First-principles data

formula  symmetry  functional  result
In3HfF9  Cc  r²SCAN  switching barrier upper bound 51.4 meV/atom; polar well depth upper bound 51.4 meV/atom; non-polar reference's energy above the crystal 51.4 meV/atom
Mn3ZnN antiperovskite  -  r²SCAN  vibrational free energy (50 K) 49 meV/atom; vibrational free energy (100 K) 47 meV/atom; vibrational free energy (200 K) 34 meV/atom; vibrational free energy (298 K) 12 meV/atom; vibrational free energy (600 K) -95 meV/atom; vibrational free energy (1000 K) -295 meV/atom